DFT (r2SCAN) run on Ni₃Rh(0001) surface (P6₃/mmc, No. 194), 8.2 Å thick film finished: nearest-neighbor distance averaged over all atoms = 2.489 Å, vertical distance between the film's topmost and bottommost nuclei = 6.137 Å, shortest interatomic distance d_min = 2.482 Å
DFT (r2SCAN) run on AuSi₂SrZn(1 0 0) surface (I4̄m2, No. 119), 4.3 Å thick film finished: nearest-neighbor distance averaged over all atoms = 2.591 Å, vertical distance between the film's topmost and bottommost nuclei = 2.372 Å, shortest interatomic distance d_min = 2.382 Å
DFT (PBEsol) run on CdSe₂Sn(1 1 0) surface (P4/mmm, No. 123), 11.6 Å thick film finished: nearest-neighbor distance averaged over all atoms = 2.773 Å, vertical distance between the film's topmost and bottommost nuclei = 8.675 Å, shortest interatomic distance d_min = 2.747 Å
r2SCAN+D3(BJ) run on Ga₈Se₅Te₃ (Cm, No. 8), two-dimensional (2D) nanosheet, 2 monolayers finished: nearest-neighbor distance averaged over all atoms = 2.481 Å, thickness between the outermost atoms = 13.16 Å, mean interlayer distance = 8.221 Å
hybrid DFT (HSE06) run on NbVO5 (P21/m), (010) surface, 5.5 Å film finished: nearest-neighbor distance averaged over all atoms = 1.721 Å, vertical distance between the film's topmost and bottommost nuclei = 5.413 Å, shortest interatomic distance d_min = 1.553 Å
DFT (r2SCAN) run on LaMgZn(101̄0) surface (P6̄2m, No. 189), 12.7 Å thick film finished: nearest-neighbor distance averaged over all atoms = 2.930 Å, vertical distance between the film's topmost and bottommost nuclei = 11.60 Å, shortest interatomic distance d_min = 2.797 Å
DFT (PBEsol) run on Cr₂V(0 0 1) surface (I4/mmm, No. 139), 4.3 Å thick film (remark: doubtful) finished: nearest-neighbor distance averaged over all atoms = 2.439 Å, vertical distance between the film's topmost and bottommost nuclei = 2.732 Å, shortest interatomic distance d_min = 2.439 Å
DFT (r2SCAN) run on Sr2PbGe2 (Cmmm), (100) surface, 6.0 Å film finished: nearest-neighbor distance averaged over all atoms = 2.942 Å, vertical distance between the film's topmost and bottommost nuclei = 4.372 Å, shortest interatomic distance d_min = 2.489 Å
DFT (r2SCAN) run on AlB2-type BaGa₂(112̄0) surface (P6/mmm, No. 191), 17.5 Å thick film finished: nearest-neighbor distance averaged over all atoms = 2.852 Å, vertical distance between the film's topmost and bottommost nuclei = 15.78 Å, shortest interatomic distance d_min = 2.422 Å
DFT (r2SCAN) run on B₆V₂W(101̄0) surface (P6/mmm, No. 191), 4.5 Å thick film finished: nearest-neighbor distance averaged over all atoms = 1.918 Å, vertical distance between the film's topmost and bottommost nuclei = 3.092 Å, shortest interatomic distance d_min = 1.732 Å
hybrid DFT (HSE06) run on AcSe₂Tl(112̄0) surface (R3̄m, No. 166), 4.5 Å thick film finished: nearest-neighbor distance averaged over all atoms = 2.971 Å, vertical distance between the film's topmost and bottommost nuclei = 2.056 Å, shortest interatomic distance d_min = 2.931 Å
DFT (PBEsol) run on Al₄CoIr₅(1 1 0) surface (P4/mmm, No. 123), 8.4 Å thick film finished: nearest-neighbor distance averaged over all atoms = 2.525 Å, vertical distance between the film's topmost and bottommost nuclei = 6.649 Å, shortest interatomic distance d_min = 2.477 Å
DFT (r2SCAN) run on In₃Pt₂(101̄0) surface (P3̄m1, No. 164), 7.9 Å thick film finished: nearest-neighbor distance averaged over all atoms = 2.675 Å, vertical distance between the film's topmost and bottommost nuclei = 6.533 Å, shortest interatomic distance d_min = 2.612 Å
DFT (r2SCAN) run on Ga3AlAs4 (P3m1), (11-20) surface, 8.0 Å film finished: nearest-neighbor distance averaged over all atoms = 2.422 Å, vertical distance between the film's topmost and bottommost nuclei = 6.439 Å, shortest interatomic distance d_min = 2.398 Å
DFT (r2SCAN) run on Ni₃Rh₂(0 0 1) surface (Immm, No. 71), 12.8 Å thick film finished: nearest-neighbor distance averaged over all atoms = 2.511 Å, vertical distance between the film's topmost and bottommost nuclei = 11.41 Å, shortest interatomic distance d_min = 2.491 Å
DFT (r2SCAN) run on RuCo2CuAl4 (I4/mmm), (100) surface, 3.9 Å film finished: nearest-neighbor distance averaged over all atoms = 2.486 Å, vertical distance between the film's topmost and bottommost nuclei = 2.341 Å, shortest interatomic distance d_min = 2.464 Å
DFT (PBEsol) run on Cu₂SmSn₂(1 0 0) surface (P4/nmm, No. 129), 4.4 Å thick film finished: nearest-neighbor distance averaged over all atoms = 2.656 Å, vertical distance between the film's topmost and bottommost nuclei = 3.012 Å, shortest interatomic distance d_min = 2.572 Å
DFT (r2SCAN) run on AuIn₂NiPd(112̄0) surface (P3m1, No. 156), 4.4 Å thick film finished: nearest-neighbor distance averaged over all atoms = 2.623 Å, vertical distance between the film's topmost and bottommost nuclei = 2.734 Å, shortest interatomic distance d_min = 2.522 Å
DFT (r2SCAN) run on AlCuNiZn(1 1 0) surface (P4mm, No. 99), 8.2 Å thick film finished: nearest-neighbor distance averaged over all atoms = 2.439 Å, vertical distance between the film's topmost and bottommost nuclei = 6.302 Å, shortest interatomic distance d_min = 2.339 Å
DFT (r2SCAN) run on AlAuTi(112̄0) surface (P6̄m2, No. 187), 6.5 Å thick film finished: nearest-neighbor distance averaged over all atoms = 2.638 Å, vertical distance between the film's topmost and bottommost nuclei = 4.728 Å, shortest interatomic distance d_min = 2.514 Å
DFT (r2SCAN) run on Rh₂Zn(0 0 1) surface (I4/mmm, No. 139), 5.5 Å thick film finished: nearest-neighbor distance averaged over all atoms = 2.607 Å, vertical distance between the film's topmost and bottommost nuclei = 3.502 Å, shortest interatomic distance d_min = 2.607 Å
DFT (r2SCAN) run on AlIrNiZr(1 1 0) surface (F4̄3m, No. 216), 4.4 Å thick film finished: nearest-neighbor distance averaged over all atoms = 2.541 Å, vertical distance between the film's topmost and bottommost nuclei = 2.496 Å, shortest interatomic distance d_min = 2.518 Å
hybrid DFT (HSE06) run on barium aluminum sulfide(1 0 0) surface (I422, No. 97), 11.5 Å thick film finished: nearest-neighbor distance averaged over all atoms = 2.399 Å, vertical distance between the film's topmost and bottommost nuclei = 10.19 Å, shortest interatomic distance d_min = 2.251 Å
DFT (r2SCAN) run on Ge₃Sc(0 0 1) surface (Cmcm, No. 63), 9.5 Å thick film finished: nearest-neighbor distance averaged over all atoms = 2.582 Å, vertical distance between the film's topmost and bottommost nuclei = 7.930 Å, shortest interatomic distance d_min = 2.457 Å
DFT (PBEsol) run on GaMg₄Zn, (110) slab, roughly 12 Å in thickness, outermost Ga sites occupied by In finished: nearest-neighbor distance averaged over all atoms = 2.855 Å, thickness between the outermost atoms = 9.750 Å, nearest-neighbour separation between a substitutional atom and the host film = 2.997 Å
DFT (r2SCAN) run on Au₈Ga₃Sn₂(1 0 0) surface (C2/m, No. 12), 6.7 Å thick film finished: nearest-neighbor distance averaged over all atoms = 2.591 Å, vertical distance between the film's topmost and bottommost nuclei = 4.713 Å, shortest interatomic distance d_min = 2.532 Å
DFT (PBEsol) run on IrNb(0 0 1) surface (Pmma, No. 51), 14.5 Å thick film finished: nearest-neighbor distance averaged over all atoms = 2.716 Å, vertical distance between the film's topmost and bottommost nuclei = 13.68 Å, shortest interatomic distance d_min = 2.667 Å
DFT (r2SCAN) run on Ge₃HfPd₃Sc₂(1 1 0) surface (Amm2, No. 38), 5.5 Å thick film finished: nearest-neighbor distance averaged over all atoms = 2.568 Å, vertical distance between the film's topmost and bottommost nuclei = 4.916 Å, shortest interatomic distance d_min = 2.427 Å
DFT (r2SCAN) run on Ga3N2P (C2), (100) surface, 5.1 Å film finished: nearest-neighbor distance averaged over all atoms = 1.976 Å, vertical distance between the film's topmost and bottommost nuclei = 4.269 Å, shortest interatomic distance d_min = 1.860 Å
DFT (r2SCAN) run on N₄RuTiZr₂(0 1 0) surface (P2₁/m, No. 11), 4.8 Å thick film finished: nearest-neighbor distance averaged over all atoms = 1.985 Å, vertical distance between the film's topmost and bottommost nuclei = 3.433 Å, shortest interatomic distance d_min = 1.830 Å
hybrid DFT (HSE06) run on TlSe-type InKS₂(1 0 1) surface, 12.6 Å thick film finished: nearest-neighbor distance averaged over all atoms = 2.633 Å, vertical distance between the film's topmost and bottommost nuclei = 11.22 Å, shortest interatomic distance d_min = 2.360 Å
DFT (r2SCAN) run on Heusler AlHfPd₂(1 1 0) surface, 9.0 Å thick film finished: nearest-neighbor distance averaged over all atoms = 2.679 Å, vertical distance between the film's topmost and bottommost nuclei = 6.872 Å, shortest interatomic distance d_min = 2.643 Å